DFT results

crystal; space group; system; measured; functional; remark; surface energy [J/m²]
BaSr3Si2; Pmn21; (120) surface; -; r²SCAN; -; 0.67
tetragonal Fe4Be3Si; I4/mcm; (112) slab; -; GGA-PBEsol; -; 2.77
cubic KNa2Sb; Fm-3m; (111) slab; -; r²SCAN; may be polar; 0.44
cubic FeIr2Be; Fm-3m; (211) slab; -; r²SCAN; -; 2.96
monoclinic zirconia (ZrO2); C2/m; (100) slab; ZrO2 (monoclinic, P21/c): mean surface energy = 3.4 J/m² (surface enthalpy, anhydrous surface, averaged over facets, calorimetry on nanoparticles); r²SCAN; -; 0.54
orthorhombic Ta4Mn5CoAl2; Amm2; (311) slab; -; r²SCAN; -; 2.61
Ti3BO; Pnma; (101) surface; -; r²SCAN; -; 2.47
trigonal MgZnSnSb2Te; P3m1; (01-13) slab; -; r2SCAN+rVV10; -; 0.55
MnFeB; Cmcm; (131) surface; -; r²SCAN; -; 2.44
cubic Ta12W12Os5Au3; Im-3; (312) slab; -; r²SCAN; -; 3.12
cubic ordered Ba1.5Sr0.5TaMoO6; Pn-3m; (100) slab; -; r²SCAN; -; 1.32
rhombohedral Sb2Se2S; R-3m; (0001) slab; -; r2SCAN+rVV10; -; 0.16